Compound	Case	Functional	Remark	Electron-impact ionization rate constant (Maxwellian EEDF, T_e = 2 eV) [m³/s]	Electron-impact ionization rate constant (Maxwellian EEDF, T_e = 3 eV) [m³/s]	Electron-impact ionization rate constant (Maxwellian EEDF, T_e = 5 eV) [m³/s]	Electron-impact ionization rate constant (Maxwellian EEDF, T_e = 10 eV) [m³/s]
gaseous Y(NMe2)2(OH)	name: bis(dimethylamido)(hydroxo)yttrium	binary-encounter-Bethe (BEB) theory on G0W0 levels//ωB97X-D3(BJ)	not checked against measurements	1.2e-15	7.5e-15	4e-14	1.9e-13